Formula & Space group & System & Method & Result \\
\hline
Zr$_5$CrN$_6$ & C2/m & on the lattice of Ti5CrN6 & DFT-PBEsol & density of states within about 0.4 eV of the Fermi level 0.427 states/eV per atom \\
InPd4BiSb2 & Cc & - & DFT-PBEsol & density of states within about 0.4 eV of the Fermi level 0.470 states/eV per atom; energy relative to the Imm2 order -10.57 meV/atom \\
Au$_3$AgIn$_3$Bi$_2$ & C222$_1$ & - & r2SCAN+SOC & density of states within about 0.4 eV of the Fermi level 0.341 states/eV per atom \\
ordered MnGa$_{0.25}$Al$_{0.75}$ & Pmmm & no spin & DFT-r2SCAN & density of states within about 0.4 eV of the Fermi level 1.755 states/eV per atom; energy relative to the ferromagnetic start 984.1 meV per Mn atom \\
La$_2$Pt & Pnma & - & DFT-PBEsol & density of states within about 0.4 eV of the Fermi level 0.986 states/eV per atom \\
Au$_8$AgSi$_2$ & C2/m & - & BLYP & density of states within about 0.4 eV of the Fermi level 0.289 states/eV per atom \\
Al$_6$N$_3$As$_2$Sb & Cm & - & DFT-PBEsol & density of states within about 0.4 eV of the Fermi level 0.146 states/eV per atom \\
Zr$_2$Pt$_2$Se$_5$Te$_3$ & Pm & -0.8% uniaxial strain along [100] & rev-vdW-DF2 & density of states within about 0.4 eV of the Fermi level 0.279 states/eV per atom; energy relative to the unstrained cell 0.378 meV/atom; uniaxial stress, positive in tension -0.598 GPa \\
PtNiAl$_2$ & P4/mmm & P4/mmm order with 67% unlike pairs & DFT-PBEsol & density of states within about 0.4 eV of the Fermi level 0.422 states/eV per atom \\
Zr$_4$Ta$_2$SiC$_4$ & C2/m & at 4 GPa & vdW-DF-cx & density of states within about 0.4 eV of the Fermi level 0.334 states/eV per atom \\
Zr$_2$Nb$_2$Cr$_6$CoNi & P2/m & - & DFT-HSE06 & density of states within about 0.4 eV of the Fermi level 0.787 states/eV per atom \\
RhAgCu$_6$ & Pmm2 & - & DFT-HSE06 & density of states within about 0.4 eV of the Fermi level 0.367 states/eV per atom \\
NbAlW$_2$Ru$_4$Co$_8$ & I4mm & - & DFT-PBEsol & density of states within about 0.4 eV of the Fermi level 1.116 states/eV per atom \\
La$_2$Fe$_4$AsPN$_2$ & Amm2 & no spin & DFT-HSE06 & density of states within about 0.4 eV of the Fermi level 0.352 states/eV per atom; energy relative to the ferromagnetic start 1684 meV per Fe atom \\
C$_2$H$_4$Sb$_4$ & P2$_1$/c & +2% biaxial strain in the (010) plane & OFR2 & density of states within about 0.4 eV of the Fermi level 0.157 states/eV per atom \\
IrRh$_2$Pt$_{12}$ & I4/m & at 20 GPa & OFR2 & density of states within about 0.4 eV of the Fermi level 1.409 states/eV per atom \\